DFT results

Task: estimate the DD-PBE0 on HSE06 geometries result for a complex of a hydrogen interstitial and niobium replacing hafnium in monoclinic HfO2 (P2_1/c) (spin-1/2 center with charge +1 and roughly C1 symmetry).
Answer: net spin on all the H atoms 0.02 electrons, net spin on all the Hf atoms 0.03 electrons, net spin on all the Nb atoms 0.76 electrons and net spin on all the O atoms 0.19 electrons

Task: estimate the r2SCAN on HSE06 geometries result for a complex of a hydrogen interstitial and lanthanum replacing zirconium in HfZrO4 (Pc) (polar orthorhombic phase, alternating Hf/Zr (001) layers, charge state +1, S = 1/2, approximately C1 symmetry) (remark: a lower, rearranged state exists).
Answer: net spin on all the H atoms 0.00 electrons, net spin on all the Hf atoms -0.01 electrons, net spin on all the La atoms 0.03 electrons, net spin on all the O atoms 0.99 electrons and net spin on all the Zr atoms -0.02 electrons

Task: estimate the HSE06 hybrid DFT result for a complex of a hydrogen interstitial and yttrium replacing lanthanum in A-La2O3 (spin-1/2 center with charge 0, near-Cs symmetry) (remark: this charge is never the stable one).
Answer: net spin on all the H atoms 0.65 electrons, net spin on all the La atoms 0.00 electrons, net spin on all the O atoms 0.35 electrons and net spin on all the Y atoms 0.00 electrons